With ωB97X-D3(BJ), we obtain for the gas-phase ligand exchange ScH2Br + AlH3 → ScH3 + AlH2Br a S(products) − S(reactants) at 298 K and 1 bar of -1.2 J/(mol K) and a ZPE contribution to the enthalpy of reaction of -2.2 kJ mol⁻¹.
With PBEsol on r²SCAN geometries, we obtain for a Rh interstitial (Rh_i) in cubic NiSi2 (space group #225) (remark: not checked against measurements; it pushes an atom of Ni off its site) an E_sol(Rh) vs. bulk Rh of 0.03 eV.
With B3LYP-D4/C-PCM, we obtain for the silicon nitride cluster model Si(NH2)2(OH)-NHSiH3 in the second intermediate state of its Si–N bond-breaking reaction with aqueous HF2⁻ (4 further explicit waters, etchant at 1 mol/L, associative path; at this point: adduct) an internuclear distance of the scissile Si–N bond to the leaving group of 1.969 Å, a length of the new Si-F bond of 1.707 Å and an angle subtended at the central atom by the added group and the leaving group of 177 °.
Calculations on Y on Ge's site in α-quartz GeO2 (space group P3121) (charge 0, spin 1/2, about C1 symmetry, nucleus: Y with 6 O at 2.04 to 3.05 Å, part of the defect, 2.48 Å from the atom with the most spin) with DFT-HSE06 (remark: a lower, rearranged state exists; the isotropic part lacks core polarization) yield a ⁸⁹Y Fermi contact coupling a_iso of 4.85 MHz and a ⁸⁹Y dipolar hyperfine coupling constant T (A∥ = A_iso + 2T) of 0.06 MHz.
Calculations on the tetragonal Al3Zr(101) surface (space group #139) (D023 structure, 15.6 Å slab, relaxed in the 1×1 cell, cut between atomic planes 0.49 Å apart, with Al outermost on both sides, on one of the slab's two faces, for the Zr atom 1.39 Å below the outermost atom) with DFT-r2SCAN yield an out-of-plane displacement Δz from the bulk site (positive outward) of 0.14 Å, a lateral displacement relative to the bulk-terminated position of 0.04 Å, a Bader effective charge Q of 0.99 e and a minimum Zr-Al distance of 2.872 Å.
With DFT-HSE06, we obtain for substitutional Cr on the Zn site (CrZn) in wurtzite ZnO (charge +1, spin 3/2, about Cs symmetry, nucleus: Zn with 4 O at 1.95 to 1.99 Å, 3.32 Å from the atom with the most spin, mean of 2 alike) (remark: the isotropic part lacks core polarization) a ⁶⁷Zn isotropic hyperfine interaction A_iso of 3.03 MHz and a ⁶⁷Zn anisotropic hyperfine constant b (A∥ = a + 2b) of 0.22 MHz.
With DFT-PBEsol, we obtain for the band of the rock of GeH3 bonded to Ge (2 modes per cell) at the reacting site after the step Ge2H6(g) → GeH3* + GeH3* (at two bonded surface atoms (bare Si and bare Ge)) on Si(110) surface with all other sites capped by H (1.3 nm² cell) (remark: not checked against measurements; the product may have lower forms) an infrared band strength per cell for out-of-plane polarisation of 0.7 km/mol.
With LAK on r²SCAN geometries, we obtain for a Ga atom (bonded to 4 O; 3.55 Å from the defect) at interstitial H (charge +1; as a hydroxyl; nearest metals Zn at 2.2 Å, Zn at 2.4 Å, In at 2.6 Å, Zn at 2.6 Å and Ga at 2.9 Å) in a-In–Ga–Zn–O with cation ratio In:Ga:Zn = 1:3:2 (remark: such values missed their lab check; a learned potential made the glass) a ⁷¹Ga C_Q of -13.6 MHz.
Calculations on the band of the antisymmetric Si-N stretch of NH bonded to two Si (one mode per cell) at the reacting site after the step Ru(dmbd)(CO)3 → Ru(dmbd)(CO)2* + CO (dmbd = 2,3-dimethylbutadiene) on β-Si3N4(0001) with NH2 and NH coverages of 6.0 and 6.0 nm⁻² (1.5 nm² cell) with r²SCAN+rVV10 (remark: such values missed their lab check in r2SCAN+rVV10; the product may have lower forms) yield a vibrational frequency in the harmonic approximation of 927 1/cm.
With harmonic transition-state theory on RPBE//rev-vdW-DF2, we obtain for the step MoF6* + SiCl3* → MoF5* + SiCl3F* on the Mo/Si-terminated (110) facet of tetragonal MoSi2 (remark: DFT didn't follow the whole path) a log10 of the site-normalized forward rate constant in s⁻¹ at unit coverages, 200 °C of 4.9, a log10 of the site-normalized forward rate constant in s⁻¹ at unit coverages, 300 °C of 6.2, a log10 of the site-normalized forward rate constant in s⁻¹ at unit coverages, 400 °C of 7.2 and a log10 of the reverse rate coefficient in s⁻¹ per surface site at 300 °C, for unit coverages of the reacting species of -6.2.
Calculations on the reaction HCOOH* → HCO* + OH* on Ru(0001) precovered with 2.9 tmm per nm² (1.02 nm² cell, tmm: trimethylenemethane) with rev-vdW-DF2 (remark: not checked against measurements; an adsorbed state may be short-lived) yield a surface reaction energy ΔE, each adsorbate in its own cell of -0.29 eV.
With rev-vdW-DF2//r²SCAN+rVV10, we obtain for Si2H6 adsorbed on bare monoclinic HfO2(001) (coverage 0.95 per nm², intact) (remark: not checked against measurements; the surface is metastable, as it has a lower form; at best metastable, as a reacted form is lower in r2SCAN+rVV10; a bond of the surface opens) an adsorption energy, defined as E(adsorbate/surface) − E(surface) − E(free adsorbate) of -1.32 eV.
Calculations on the recoil ejection of F from the surface of pristine Al(111) after an uptake of 10.9 F atoms nm⁻² (kick along the outward normal to the F atom, which has 1 F-Al bond to the surface and is outermost, 0.83 nm² cell at 0 K, one trajectory after a recoil of 8.906 eV) with r²SCAN molecular dynamics yield a peak restoring force on F of 4.53 eV/Å, a height gained by the fluorine atom at the force maximum of 0.45 Å, an ejection angle from the surface normal as the F clears the surface of 10 °, a lateral kinetic energy of the F atom as it clears the surface of 0.06 eV, a total kinetic energy of the slab atoms at the moment the F comes clear of 0.48 eV and a max. displacement in the slab as the F gets clear of 0.40 Å.
Calculations on randomly placed Co atoms on Si sites in Co2Si (space group Pnma) (6.2 per 100 lattice sites, or 19% of the Si sites, begun with parallel moments, atoms at rest, averaged over directions) with PBEsol + Kubo-Greenwood (remark: may be somewhat high, as the method gives the perfect crystal a resistivity too; unreliable and perhaps mostly an artifact, as the method gives even the perfect crystal a sizable resistivity; the host has few or slow carriers, so it may be off severalfold; functionals differ widely on it; any ferromagnetism of this host is weak, and may not be real) yield a spin-up residual resistivity (spin parallel to the initial moments) of 130 micro-ohm cm and a single-spin-channel residual resistivity ρ_0 (spin antiparallel to the initial magnetisation) of 380 micro-ohm cm.
Calculations on interstitial Fe in MoP (space group P-6m2) with RPBE on r²SCAN geometries (remark: not checked against measurements) yield an E_sol(Fe) vs. bulk Fe of 3.10 eV.
With RPBE+D4, we obtain for Al substituting for Ni at the coincidence interface of Pnma NiSi(010) with two sheets of graphene (one solute atom per 1.13 nm², matched at 4:21 surface cells, rotated by 12.6°, graphene strained by 2.4% and 1%) (remark: not checked against measurements; an idealized interface, with no sites tried inside the graphene) an energy change on moving the solute from a substitutional site in bulk NiSi to the most stable segregation site of -2.04 eV.
Calculations on a pair made of antisite Ga on the As sublattice and substitutional Cu on the Ga site (GaAs–CuGa) in zinc-blende GaAs (space group #216) (in its lowest form at each charge) with DFT-r2SCAN yield a lowest principal value of the defect elastic dipole, q = -1, Fermi energy at the valence-band maximum (expansion positive) of -8.7 eV, a P_2 (principal elastic dipole components ordered P_1 ≤ P_2 ≤ P_3, positive = expansive), q = -1, E_F = E_VBM of -0.2 eV and a highest principal component of the elastic dipole tensor, P_max (charge state -1, Fermi level at the valence band maximum, positive for expansion of the host) of 5.3 eV.
Calculations on an O atom (of a hydroxyl; neighbours Ga at 1.87 Å (which has 4 O), Ga at 1.94 Å (5 O); H at 0.990 Å; 0.99 Å from the defect) at interstitial H (charge +1; as a hydroxyl; nearest metals Zn at 2.3 Å, Ga at 2.4 Å, Zn at 2.5 Å, Ga at 2.6 Å and Zn at 3.1 Å) in a-In–Ga–Zn–O with cation ratio In:Ga:Zn = 1:1:4 with LAK ΔSCF on r²SCAN geometries (remark: a learned potential made the glass; includes a lasting rearrangement of the glass; without the cell's charged background, about 0.2 eV higher per unit of positive charge) yield an O 1s XPS binding energy shift vs. the mean over O atoms in the defect-free film of 1.78 eV.
Calculations on cubic SiC (space group #216) (in compression along [100], other stresses relaxed) with DFT-r2SCAN yield an interatomic distance of the most elongated Si-C neighbor pair at 22% strain in compression of 1.861 Å, an interatomic distance of the most elongated Si-C neighbor pair at 24% strain in compression of 1.862 Å, an interatomic distance of the most elongated Si-C neighbor pair at 26% strain in compression of 1.866 Å, an interatomic distance of the most elongated Si-C neighbor pair at 28% strain in compression of 1.871 Å and an interatomic distance of the most elongated Si-C neighbor pair at 30% strain in compression of 1.874 Å.
Calculations on Si–H bond oxidation in SiH2(OH)-H by aqueous H2O2 (3 further explicit waters, etchant at 1 mol/L, multistep oxidation) with ωB97M-V/C-PCM//B3LYP-D4 (remark: this method missed its lab check; in ωB97M-V/SMD it lies below a neighboring minimum, so is no barrier from that side) yield a Gibbs activation energy ΔG‡ of TS1 measured from the separate reactants (2 H transfers with formation of the Si-O bond, 25 °C) of 80.4 kJ mol⁻¹.
Calculations on wz-CdSe (P6_3mc) with 2.78% Cl substitution on the Se sublattice, 4.9×10²⁰ cm⁻³ (periodic array of neutral dopants, at the undoped r2SCAN+rVV10 lattice, no spin-orbit coupling) with TASK on r²SCAN geometries (remark: not checked against measurements) yield an Ω_cell × rms electron–dopant matrix element M_kk′ for k and k′ 0.45 Å⁻¹ apart at 0.98 eV from the band edge of 59 eV Å³.
Calculations on N(CH3)2 transfer from adsorbed AlH2(N(CH3)2) to the Al-terminated Ni2Al3(10-11) surface (leaving adsorbed AlH2) with rev-vdW-DF2 (remark: this method missed its lab check; only an estimate, as no saddle converged) yield an activation energy (E_a) relative to the adsorbed reactant state of 0.72 eV and an E_TS relative to the gas-phase reactant of -1.93 eV.
Calculations on one Ne atom in amorphous GeSe2 (at one cell's lowest site, centred 3.33 Å from the nearest atom of the undisturbed glass, closest contact Ne to Se 3.34 Å) with r²SCAN+rVV10 (remark: not checked against measurements; a learned potential made the glass) yield a solution energy E_sol (gas-phase reference, negative = bound) of -0.13 eV and a change in zero-point energy on dissolution of 0.01 eV.
Calculations on a pair made of interstitial N and substitutional Si on the Al site (N_i–Si_Al) in wurtzite AlN (space group #186) (charge +1, spin 1/2, about Cs symmetry, nucleus: Al with 4 N at 1.86 to 1.88 Å, 2.9 Å from the atom with the most spin) with DD-PBE0 on HSE06 geometries (remark: the isotropic part lacks core polarization) yield a ²⁷Al isotropic hyperfine coupling constant of -12.9 MHz and a ²⁷Al anisotropic hyperfine constant b (A∥ = a + 2b) of 0.51 MHz.